GGA-PBE predicts that Si-site B (B(Si)) in hexagonal Ti₃Si₃N₈ [P6̄, No. 174] (substitution level 1/9) (remark: doubtful: the moment doesn't fit the electron count, so bands are partly filled on this k-mesh) has a total magnetization of the cell of 0.851 μ_B and a largest local spin magnetic moment μ_spin of 0.143 μ_B. GGA-PBE gives zinc-blende AlN(110) (10.8 Å slab) a VBM depth below vacuum of 5.61 eV. As measured, AlN (P63mc) has an ionisation energy of 9.5 eV (air-exposed epitaxial film, unchanged after sputter and anneal, synchrotron ARUPS). PBE+D3(BJ) predicts that monoclinic WTaS₄ [Cm, No. 8] has a cell volume per atom of 17.9 Å3/atom. GGA-PBEsol predicts that the neutral B vacancy (V(B)) (site 6 of 6) in monoclinic B₂NP [Cm, No. 8] (24 atoms per supercell) (remark: doubtful: the result may have an error that comes from the set-up or the analysis) has a mean outward relaxation of the nearest neighbours around the defect of 0.250 Å. HSE06@PBE gives monoclinic SnBaO₂(010) [P2₁/c, No. 14] (16.4 Å slab) a calculated minimum direct energy gap of 2.564 eV. GGA-PBE predicts that trigonal PtTe₂(101̄0) [P3̄m1, No. 164] (3.5 Å slab) has a conduction band minimum below the vacuum level of 4.19 eV. GGA-PBEsol gives a neutral Al vacancy in Ga3AlP4 [Pmm2] (32-atom cell, from the pure elements) a defect formation energy of 4.82 eV. r²SCAN+rVV10 gives the neutral O self-interstitial (Oᵢ) in monoclinic Ti₃ZrO₈ [Cm, No. 8] (vs. pure elements, 36 atoms/cell) (remark: doubtful: it includes the strain energy of another functional's geometry) a defect formation energy of 0.89 eV. GGA-PBE predicts that orthorhombic MoW(010) [Imma, No. 74] (6.7 Å slab) has a WF of 4.89 eV. GGA-PBE gives tetragonal AlScN₂ [P4̄m2, No. 115] a cell volume per atom of 12.6 Å3/atom. GGA-PBEsol gives CsCl-type TlI(110) [Pm3̄m, No. 221] (14.9 Å slab) a VBM depth below vacuum of 5.39 eV. When TlI (Cmcm) is measured, the ionisation energy is 5.6 eV (p-type). GGA-PBEsol gives monoclinic Pb₂SeTe(100) [C2/m, No. 12] (21.7 Å slab) a nearest-neighbor distance averaged over all atoms of 3.022 Å, a slab thickness d between the centres of the outermost atoms of 20.70 Å and a minimum nearest-neighbour distance of 2.856 Å. PBE+D3(BJ) predicts that trigonal Ga₂TeSe [P3m1, No. 156] has an elastic stiffness constant C13 of 13.19 GPa, an elastic stiffness constant C33 of 34.86 GPa, an elastic stiffness constant C44 of 11.18 GPa and a ν_VRH of 0.246. r²SCAN+D3(BJ) predicts that the (0001) surface of hcp La [P63/mmc] (12.1 Å film) (remark: doubtful: the average over energy may be far from the value at the Fermi level itself, and can even change the other way) has a DOS near E_F (about ±0.2 eV) of 1.849 states/eV per atom. r²SCAN predicts that D023 Al₃Zr(100) [I4/mmm, No. 139] (4.0 Å slab) (remark: doubtful: it includes the strain energy of another functional's geometry) has a surface energy of 1.81 J/m^2. PBE0@PBE predicts that orthorhombic Ge₂N₂O(010) [Cmc2₁, No. 36] (5.8 Å slab) has a calculated minimum direct energy gap of 3.667 eV. GGA-PBEsol predicts that a neutral N vacancy (next to 6 Nb) in HfNb3N4 [P-6m2] (32-atom cell) has a DOS near E_F (about ±0.4 eV) of 0.351 states/eV per atom. r²SCAN predicts that a neutral S-on-Se antisite in a sheet of Ge2SSe (36-atom cell) has a conduction band minimum below the vacuum level of 3.17 eV. DFT-LDA gives Ga4AsSb3 [R3m] (remark: doubtful) a DOS near E_F (about ±0.4 eV) of 0.045 states/eV per atom. SCAN gives pyrite-type PtP₂(001) [Pa3̄, No. 205] (11.4 Å slab) a VBM depth below vacuum of 5.60 eV. r²SCAN predicts that Zn-site Au (Au(Zn)) (next to 1 S and 3 Te) in monoclinic Zn₄Mg₂S₃Te₃ [Cm, No. 8] (substitution level 1/12) has an a of 7.097 Å, a b of 12.41 Å, a c lattice constant of 6.848 Å, an average distance from the dopant site to its 4 nearest neighbors of 2.711 Å and a per-atom volume change ΔV/V_0 of -0.304 %. RPBE gives orthorhombic Ta₃CN₂(010) [Amm2, No. 38] (18.4 Å slab) a WF of 4.06 eV. r²SCAN gives Te-site Sb (Sb(Te)) in a sheet of InTe (substitution level 1/18) an a of 4.359 Å, an out-of-plane distance between the outermost atoms of 5.543 Å, an average distance from the dopant site to its 3 nearest neighbors of 2.793 Å and an areal strain based on area per atom of 0.948 %. SevenNet-0+D3(BJ) (machine-learned potential) gives Zn substituting for In in InGaSe2 [P-6m2] (1 in 8) a ΔE_sub of 0.40 eV.